Computed values

| Crystal | Space group | System | Method | Result |
|---|---|---|---|---|
| beta-Ge3N4 | P63/m | (0001) surface, 6.2 Å film | DFT-PBE | VBM depth below vacuum 6.22 eV |
| GeSi7 | P3m1 | - | GFN1-xTB (tight binding) | computed largest energy gap near the Fermi level 0.352 eV; computed highest occupied to lowest unoccupied eigenvalue gap 0.352 eV |